Computed values

1. FeBi2F8 (space group C2/m), (010) face, 11.0 Å film: PBEsol+DMFT largest local d moment surviving at long times in the paramagnet 3.923 Bohr magnetons, instantaneous d-shell moment (maximum over sites) 3.933 Bohr magnetons
2. FePt3Ni2 (space group Cmmm), neutral Ni vacancy (V_{Ni}) (site 2 of 3), 36-atom cell: HSE (remark: doubtful: the cells may be in different spin or electronic states, so their differences needn't come from the stated change) density of states within about 0.4 eV of the Fermi energy 0.315 states/eV per atom, spin polarisation in the vicinity of the Fermi level -30.38 %, net magnetic moment of the simulation cell (spin only) 41.04 Bohr magnetons, largest atomic spin magnetic moment 3.686 Bohr magnetons
3. tungsten diarsenide (WAs2) (space group Cmc21): rev-vdW-DF2 (remark: doubtful: it includes the strain energy of another functional's geometry) heat of formation 0.01 eV/atom
4. CdHg3Te4 (space group Amm2): WC mean atomic volume 36.8 Å3/atom
5. hexagonal yttrium indium oxide (space group P63cm), P substituting for O (P_{O}) (site 3 of 4), 1 in 18: HSE unit-cell parameter a 6.346 Å, unit-cell parameter c 12.60 Å, mean distance between the dopant and its 4 nearest neighbours 2.649 Å, per-atom volume change ΔV/V_0 4.506 %
6. TiNbSi4 (space group C2/m), neutral Ti vacancy, 36-atom cell, from the pure elements: HSE (remark: doubtful: it includes the strain energy of another functional's geometry) defect formation enthalpy ΔH_f 2.18 eV
7. HgPb2Br4 (space group C2/m), (001) surface, 14.4 Å film: GGA-PBEsol electron affinity 4.31 eV
8. MnWN2 (space group P63/mmc), neutral Mn vacancy, 32-atom cell: GGA-PBEsol density of states within about 0.4 eV of the Fermi energy 0.443 states/eV per atom, spin polarisation in the vicinity of the Fermi level -7.83 %, net magnetic moment of the simulation cell (spin only) 16.75 Bohr magnetons, largest atomic spin magnetic moment 2.257 Bohr magnetons
9. HZO (HfZrO4) (space group I41md), Ti substituting for Hf (Ti_{Hf}), 1 in 4: GGA-PBEsol substitution energy 1.41 eV
10. MnFe2F8 (space group I-42m): HSE (remark: not the ground state) net spin moment 1.36 μB/atom
11. CuSnBiTe3 (space group P21/m), (010) face, 8.5 Å film: HSE ionisation energy 5.03 eV
12. Mg4CdHgZn2Se8 (space group Pm): HSE mixing enthalpy with respect to R3m Mg2HgZnSe4 and R3m Mg2CdZnSe4 0.048 meV per atom